Simulation summary

crystal; symmetry; functional; theoretical minimum direct energy gap [eV]
Cs5P2Br2; Cmce; HSE06 hybrid DFT; 0.75